Calculations on FeNi2Nb in P4/mmm with DFT-PBEsol yield an E_f of -0.03 eV/atom.

Calculations on Sc3InGa2Al4P10 in C2 with DFT (r2SCAN) yield an E_f of -0.75 eV/atom.

Calculations on Ba3Fe2PbO9 in P-3m1 with DFT-PBEsol (remark: not the ground state) yield an E_f of -1.91 eV/atom.

Calculations on InBiPb2S5 in Cmc21 with DFT (r2SCAN) yield an E_f of -0.62 eV/atom.

Calculations on PaAsSe in P4/nmm with DFT-PBEsol yield an E_f of -1.16 eV/atom.

Calculations on Li2TlAsI6 in R-3 with DFT-PBEsol yield an E_f of -0.87 eV/atom.

Calculations on AlRbAsH in P63mc with r2SCAN+D3(BJ) (remark: doubtful: it includes the strain energy of another functional's geometry) yield an E_f of -0.59 eV/atom.

Calculations on cadmium pyrosulfate (CdS2O7) in P-1 with DFT-PBEsol yield an E_f of -1.40 eV/atom.

With DFT (LDA), we obtain for RhNaSe2 in R-3m (remark: doubtful: it includes the strain energy of another functional's geometry) an E_f of -0.69 eV/atom.

Calculations on ZrTiMn2Co2 in C2221 with DFT (r2SCAN) (remark: doubtful: it includes the strain energy of another functional's geometry) yield an E_f of -0.19 eV/atom.

Calculations on PtSrBr6 in R-3m with r2SCAN+D3(BJ) yield an E_f of -1.28 eV/atom.

Calculations on KRb2As in P63/mmc with DFT (r2SCAN) yield an E_f of -0.44 eV/atom.

Calculations on Al3InBP5 in Cm with hybrid DFT (HSE06) yield an E_f of -0.45 eV/atom.

With PBEsol+D3(BJ), we obtain for AgAlSe2 in I4/mcm (remark: doubtful: it includes the strain energy of another functional's geometry) an E_f of -0.38 eV/atom.

With r2SCAN+SOC, we obtain for W4C3 in R-3m an E_f of 0.20 eV/atom.

Calculations on YS in F-43m with PET-OMat-S (machine-learned potential) yield an E_f of -1.59 eV/atom.

Calculations on PbCdSe2 in P4/mmm with revTPSS (remark: doubtful: it includes the strain energy of another functional's geometry) yield an E_f of -0.24 eV/atom.

Calculations on BiAu5Ba2Sb2 in P-4m2 with rSCAN (remark: doubtful: it includes the strain energy of another functional's geometry) yield an E_f of -0.46 eV/atom.

With BLYP+D3(BJ), we obtain for ordered Cu2ZnSi0.5Ge0.5S2Te2 in Amm2 (remark: doubtful: it includes the strain energy of another functional's geometry) an E_f of -0.23 eV/atom.

With DFT (r2SCAN), we obtain for AlIn3N3P in P3m1 an E_f of -0.29 eV/atom.

With hybrid DFT (HSE06), we obtain for InFeF6 in R-3m (remark: not the ground state) an E_f of -2.24 eV/atom.

Calculations on ordered WS0.5Se0.5Te in P3m1 with RPA@r2SCAN yield an E_f of -0.42 eV/atom.

With TM, we obtain for ZrOTe in P63mc (remark: doubtful: it includes the strain energy of another functional's geometry) an E_f of -2.04 eV/atom.

With DFT (r2SCAN), we obtain for vanadium(IV) telluride (VTe2) in Pnnm (remark: not the ground state; doubtful: it includes the strain energy of another functional's geometry) an E_f of -0.38 eV/atom.

With rev-vdW-DF2, we obtain for H5AsCl2 in Imm2 an E_f of -0.20 eV/atom.

Calculations on chalcopyrite AGS with SCAN yield an E_f of -0.62 eV/atom. Experiment gives it a formation enthalpy of -302.8 kJ/mol (298 K, EMF).

With r2SCAN+SOC, we obtain for Zn2WTi5 in I4/mmm an E_f of -0.10 eV/atom.

Calculations on Al6Sr in P4/mmm with hybrid DFT (HSE06) (remark: doubtful: it includes the strain energy of another functional's geometry) yield an E_f of -0.09 eV/atom.

Calculations on TiTa2SiC4 in P3m1 (P3m1 order with 20% unlike pairs) with hybrid DFT (HSE06) (remark: doubtful: it includes the strain energy of another functional's geometry) yield an E_f of -0.11 eV/atom.

With rVV10, we obtain for Mo2NbSe2Te4 in P3m1 an E_f of -0.37 eV/atom.

Calculations on ordered In0.5Al0.25Ga0.25P0.5As0.5 in P1 with rMS-RPBEl (remark: doubtful: it includes the strain energy of another functional's geometry) yield an E_f of -0.32 eV/atom.

With vdW-DF3-opt2, we obtain for In4HgPd in P4/mmm an E_f of -0.18 eV/atom.